Calculated properties

## Bi2NiMg6 (P-62m, no. 189)
r2SCAN results
magnitude of the Bi quadrupole coupling constant: 409 MHz
frequency of the uppermost Bi NQR line: 68.1 MHz